First-principles data

Formula; System; Theory; Remark; Result
hydrogen-passivated silicon (111) surface; neutral P atom on Si's site, 1.15 nm² cell; rev-vdW-DF2//r2SCAN+rVV10; r2SCAN+rVV10 missed its lab check; "segregation energy from the eighth atomic layer to the top atomic layer (negative if favourable) 0.18 eV; segregation energy from the eighth atomic layer to the second atomic layer (negative if favourable) -0.02 eV; segregation energy from the eighth atomic layer to the third atomic layer (negative if favourable) 0.02 eV; segregation energy from the eighth atomic layer to the fourth atomic layer (negative if favourable) 0.02 eV; segregation energy from the eighth atomic layer to the top atomic layer, with that site's H gone to the gas as ½ H2 (negative if favourable) -0.53 eV"
bare c(4×4)β-reconstructed GaAs(001) surface; neutral Bi atom on As's site, 1.28 nm² cell; HSE06-D3(BJ)//r2SCAN+rVV10; r2SCAN+rVV10 missed its lab check; "segregation energy from the eighth atomic layer to the top atomic layer (negative if favourable) -1.41 eV; segregation energy from the eighth atomic layer to the second atomic layer (a fourfold site next to two anions) (negative if favourable) -0.56 eV; segregation energy from the eighth atomic layer to the second atomic layer (a threefold site next to one anion) (negative if favourable) -0.98 eV; segregation energy from the eighth atomic layer to the fourth atomic layer (negative if favourable) -0.27 eV; segregation energy from the eighth atomic layer to the sixth atomic layer (negative if favourable) 0.05 eV"
bare c(4×4)β-reconstructed GaAs(001) surface; neutral Sb atom on As's site, 1.28 nm² cell; r2SCAN+rVV10; this method missed its lab check; "segregation energy from the eighth atomic layer to the top atomic layer (negative if favourable) -0.83 eV; segregation energy from the eighth atomic layer to the second atomic layer (a fourfold site next to two anions) (negative if favourable) -0.39 eV; segregation energy from the eighth atomic layer to the second atomic layer (a threefold site next to one anion) (negative if favourable) -0.50 eV; segregation energy from the eighth atomic layer to the fourth atomic layer (negative if favourable) -0.19 eV; segregation energy from the eighth atomic layer to the sixth atomic layer (negative if favourable) 0.03 eV"
H-covered Si(111); neutral Sb atom on Si's site, 1.15 nm² cell; r2SCAN+rVV10; this method missed its lab check; "segregation energy from the eighth atomic layer to the top atomic layer (negative if favourable) 0.47 eV; segregation energy from the eighth atomic layer to the second atomic layer (negative if favourable) 0.12 eV; segregation energy from the eighth atomic layer to the third atomic layer (negative if favourable) 0.03 eV; segregation energy from the eighth atomic layer to the fourth atomic layer (negative if favourable) 0.02 eV; segregation energy from the eighth atomic layer to the top atomic layer, with that site's H gone to the gas as ½ H2 (negative if favourable) -0.94 eV"